First-principles data

formula & symmetry & functional & E$_{form}$ [eV/atom] & measured \\
\hline
Hf$_3$InGaN$_2$ & #10 & r2SCAN & -1.14 & - \\
W$_4$SeS$_7$ & #186 & r2SCAN & -0.87 & - \\
Li$_8$Ba$_{16}$Sc$_8$AlSi$_{15}$ & #1 & r2SCAN & -0.52 & - \\
otavite (cadmium(II) carbonate) & #167 & r2SCAN & -1.51 & formation enthalpy -750.6 kJ/mol (otavite, 298 K) \\
Mg$_{12}$Zn$_3$TcTe$_{16}$ & #217 & r²SCANh & -0.90 & - \\
AgCu$_3$I$_4$ & #215 & r2SCAN & -0.21 & - \\
KBeAs & #129 & r²SCAN+rVV10 & -0.48 & - \\
AgZn$_6$AlTe$_2$S$_6$ & #31 & r2SCAN & -0.83 & - \\
Ag$_{47}$SbS$_{24}$ & #38 & r²SCANh & -0.14 & - \\
CdZn$_2$BeTe$_4$ & #121 & r²SCAN+rVV10 & -0.50 & - \\
GaAl3N4 & Pmn21 & r2SCAN & -1.39 & - \\
Sr$_7$Cu$_6$Ti$_6$O$_{17}$S$_6$ & #71 & r²SCAN+U & -2.56 & - \\
CaMn$_2$Si$_4$O$_{12}$ & #2 & r²SCAN+U+rVV10 & -2.82 & - \\
La$_2$BC & #11 & r2SCAN & -0.38 & - \\
Mg$_7$Pt$_9$ & #123 & r2SCAN & -0.82 & - \\
BaGd$_7$Sc$_7$HfO$_{16}$ & #8 & r2SCAN & -3.03 & - \\
AgAlGe$_2$Se$_4$ & #14 & r²SCAN+rVV10 & -0.41 & - \\
La$_2$SnO & #15 & HSEsol & -1.93 & - \\
Zr$_3$Ru$_2$Pb$_2$ & #139 & r2SCAN & -0.38 & - \\
Cs$_2$BaSiO$_4$ & #12 & r2SCAN & -2.64 & - \\
Sn$_3$Se$_4$S & #12 & r²SCAN+rVV10 & -0.39 & - \\
K$_4$MgAl$_2$SiO$_8$ & #81 & r2SCAN & -2.65 & - \\
Na$_7$Ga$_9$S$_{16}$ & #1 & r²SCAN+rVV10 & -1.06 & - \\
KVO2(OH)2 & Fdd2 & r2SCAN & -1.96 & - \\